Simulation summary

Within r2SCAN+rVV10, antipolar o-ZrO2 (Pbca) with 3.12% of cation sites occupied by Y and 3.12% by Ta (fully relaxed Zr30YTaO64 supercell, one special quasi-random structure) is found to have an effective coordination number of O of 3.4 and a mean bond length of O of 2.145 Å. Within RPBE, F at the Ir/α-Al2O3 coincidence phase boundary, (111) plane of Ir against the Al-terminated (0001) plane of α-Al2O3 (solute coverage 1 atom per 0.77 nm², 3:1 coincidence cell, 30° rotation, Al2O3 strained -1.1% and -1.1%) (remark: not checked against measurements; an idealized interface, with no sites tried inside the Al2O3; the cell's two interfaces act on each other across the thin layer) is found to have a segregation energy from a substitutional site in bulk Ir (negative if bound) (most stable site) of -2.14 eV. Within ωB97M-V/SMD//B3LYP-D4, the splitting of the SiF-Si bond by OH⁻ beneath the dimer of a water-solvated nine-atom Si(100) cage with dangling bonds saturated by hydrogen (3 additional explicit H₂O, etchant at 1 mol L⁻¹, associative reaction path) (remark: this method missed its lab check) is found to have a Gibbs energy of the product complex relative to the separated reactants (25 °C) of -113.8 kJ/mol. Within rev-vdW-DF2, the elementary step CCHCHCO* + O* → CCCHCO* + OH* on Mo(110) (remark: not checked against measurements) is found to have a reaction energy (each species adsorbed separately) of 1.18 eV. An H atom (neighbours Zn at 1.68 Å (which has 4 O), Zn at 1.99 Å (4 O); nearest O at 2.35 and 2.55 Å) at interstitial H (charge 0; as H on metal; nearest metals Zn at 1.7 Å, Zn at 2.0 Å, Zn at 2.5 Å, In at 2.6 Å and Zn at 3.0 Å) in amorphous In-Ga-Zn-O (In:Ga:Zn = 5:1:6) was studied in HSE06 on r2SCAN geometries (remark: a learned potential made the glass; the structure isn't a minimum in HSE06; this form is never the stable one in HSE06), where its net s spin on the atom (in its PAW sphere) equals 0.195 electrons. Within r2SCAN on r2SCAN+rVV10 geometries, one NH3 molecule in hydrogenated amorphous silicon carbonitride (SiCN:H) with 39% H (modelled as Si36N22C28H54) (at one cell's bottleneck, in a ring of 12 Si, 5 C and 7 N atoms, centred 1.38 Å from the nearest atom of the undisturbed glass, closest contact H to H 1.83 Å) (remark: not checked against measurements; the glass is a bond-switching model; a lower path may be missing) is found to have a barrier to permeation (highest point of the easiest path through the glass, relative to the free gas) of 1.40 eV and a barrier to diffusion (highest point of the easiest path through the glass, relative to the lowest site) of 1.76 eV. Within RPBE//rev-vdW-DF2, the reaction Mo(N(CH3)2)2* + H* → Mo(N(CH3)2)* + HN(CH3)2* on Si-terminated Mo5Si3(110) (remark: this method puts whole depositions too far uphill) is found to have a reaction energy (each species adsorbed separately) of -0.14 eV. SO2 adsorbed on fluorinated monoclinic HfO2(-111), with 18.3 F per nm² (coverage 0.76 per nm², intact) was studied in r2SCAN+rVV10 (remark: the surface is metastable, as it has a lower form; a bond of the surface opens), where its shortest bond from adsorbate O to surface Hf equals 2.38 Å and its largest change in S-O bond length on adsorption equals 0.022 Å. the appearance of H⁺ from gaseous AlHCl2 under electron impact (co-products: AlCl2 + 2 e⁻) was studied in CCSD(T)//ωB97X-D3(BJ) (remark: not checked against measurements), where its thermochemical threshold energy at 0 K equals 17.19 eV. Within PBE0-D3(BJ), the gas-phase reaction GaMe2(CH2SiMe3) → GaMe2 + CH2SiMe3 (remark: not checked against measurements) is found to have a bond dissociation enthalpy at 298 K of 313.1 kJ/mol and a reaction entropy at 298 K and 1 bar of 182 J/(mol K). [NbOF(OH)3(H2O)]⁻ = [NbOF(OH)4]²⁻ + H⁺ (aqueous) was studied in ωB97M-V/SMD//B3LYP-D4 with no outer waters and a literature proton hydration energy (remark: this method missed its lab check; the method's mean absolute error on like measurements is 4.1 log units), where its pKa at 25 °C equals 13.4 and its standard Gibbs energy of reaction at 25 °C equals 76.6 kJ/mol. The etch step H(g) → H (on the site's neighbour Si), with none of the surface's bonds parted (the first reaction of H• near the Si-Si back bond of (*O)(*Si)(*SiH)SiH; O inserted in one of its back bonds) on hydrogen-passivated Si(100)-2×1 surface with one hydrogen atom on each dimer atom (A_cell = 1.18 nm²) was studied in HSE06-D3(BJ)//r2SCAN+rVV10 with a CCSD(T) cluster correction (remark: not checked against measurements), where its reaction energy (from the separated reactants to the product) equals -0.67 eV.